Nb6Cr7 in R-3m
functional: DFT-PBEsol
volume: 14.3 A^3/atom